Simulation summary

HSE06@PBE run on InGa2P3 (space group Imm2) finished: calculated bandgap energy = 2.10 eV
DFT (LDA) run on ordered MgS0.25Se0.25Te0.5 (space group P-42m, tetragonal) finished: calculated bandgap energy = 1.70 eV
DFT (LDA) run on Al6 Cu1 Pt2 Ti3 (space group Imm2, orthorhombic), +3% isotropic strain within the (010) plane finished: cell volume per atom = 15.0 A^3/atom
DFT-PBEsol run on Cd1 K2 O6 Se2 (space group R-3m, rhombohedral), +0.5% isotropic strain within the (0001) plane finished: strain energy Es = 0.345 meV atom⁻¹, mean in-plane normal stress in the tension-positive convention = 0.673 GPa
rev-vdW-DF2 run on ordered HfSSe0.5Te0.5 (space group P3m1, trigonal) finished: N(E) within ~0.2 eV of EF = 0.348 states/eV per atom
PET-OMat-S (machine-learned potential) run on Co6 Ti1 W1 (space group P4/mmm, tetragonal) finished: cell volume per atom = 11.5 A^3/atom
DFT-PBEsol run on Ni2In-type Rb2S (space group P63/mmc, hexagonal) (remark: without LO-TO splitting) finished: highest optical phonon frequency at Γ = 173 cm⁻¹
DFT (r2SCAN) run on Ga2 In3 N6 Y1 (space group P3m1, trigonal) finished: cell volume per atom = 11.9 A^3/atom